Computed values

r²SCAN run on Al2Ga3N5 in P-6m2 finished: magnetic moment per atom = 0.00 μB/atom
r²SCAN run on NbBiSrO5 in P4/mmm finished: magnetic moment per atom = 0.00 μB/atom
r2SCAN+rVV10 run on IrWSe5 in P-1 finished: magnetic moment per atom = 0.00 μB/atom
r²SCAN run on BiLi5O in P4/nmm finished: magnetic moment per atom = 0.00 μB/atom
r²SCAN run on InTiC in P4/nmm finished: magnetic moment per atom = 0.00 μB/atom
r²SCAN run on Zr5B3 in I4/mcm finished: magnetic moment per atom = 0.32 μB/atom
r2SCAN+rVV10 run on Ni2Bi2S5 in Cmc21 finished: magnetic moment per atom = 0.00 μB/atom
r²SCAN run on TiZrO4 in Pca21 finished: magnetic moment per atom = 0.00 μB/atom
r2SCAN+rVV10 run on Hf2WO7 in P4/nmm finished: magnetic moment per atom = 0.00 μB/atom
r²SCAN run on RbSmGaH7 in P-1 (remark: 4f moments left out) finished: magnetic moment per atom = 0.00 μB/atom
HSE run on MnAg2Cl5 in P1 (remark: the magnetic order is undecided) finished: magnetic moment per atom = 0.00 μB/atom
r2SCAN+rVV10 run on In2Te3 in P2/m finished: magnetic moment per atom = 0.00 μB/atom
r2SCAN+rVV10 run on RuPoBr6 in P2/c (remark: the magnetic order is undecided) finished: magnetic moment per atom = 0.08 μB/atom
r²SCAN run on Mg2BaTe3 in Cc finished: magnetic moment per atom = 0.00 μB/atom
r2SCAN+rVV10 run on Zn3O5C in P63/mmc finished: magnetic moment per atom = 0.00 μB/atom
r²SCAN run on AlAu2Sc in P63/mmc finished: magnetic moment per atom = 0.00 μB/atom
r²SCAN run on K3MnGa2O10H4 in Cm finished: magnetic moment per atom = 0.00 μB/atom
r²SCAN run on Co2Cs2O5 in Cmcm finished: magnetic moment per atom = 0.00 μB/atom
r²SCAN run on Y2Mg4C3Se in P-3m1 finished: magnetic moment per atom = 0.00 μB/atom
r²SCAN run on PdFe in P21/m finished: magnetic moment per atom = 1.73 μB/atom; vs observed: PdFe (disordered fcc, Fm-3m): saturation moment per atom = 1.5 μB (298 K, atomically disordered)
r2SCAN+U run on TaCoNaO4 in P21/c (remark: the magnetic order is undecided) finished: magnetic moment per atom = 0.43 μB/atom
r²SCAN run on BiSbS in P3m1 finished: magnetic moment per atom = 0.00 μB/atom
r2SCANh run on AgSbTeO6 in Imma finished: magnetic moment per atom = 0.00 μB/atom
r²SCAN run on Cu3GdO3 in Pnna finished: magnetic moment per atom = 0.00 μB/atom
r²SCAN run on Rh2BaGe2As4 in P1 finished: magnetic moment per atom = 0.00 μB/atom
HSE run on CuAs2 in P21/c finished: magnetic moment per atom = 0.00 μB/atom
r2SCAN+rVV10 run on Ni2La2Te5 in C2 (remark: the magnetic order is undecided) finished: magnetic moment per atom = 0.00 μB/atom
r²SCAN run on CuZr2Si in Pmc21 finished: magnetic moment per atom = 0.00 μB/atom
r²SCAN run on NiVB in Pnma finished: magnetic moment per atom = 0.00 μB/atom
r²SCAN run on NH4CuF3 in Pna21 finished: magnetic moment per atom = 0.00 μB/atom
r²SCAN run on LuAu2CrS4 in C2/c finished: magnetic moment per atom = 0.00 μB/atom
r²SCAN run on Ga2CdO2 in Pbca finished: magnetic moment per atom = 0.00 μB/atom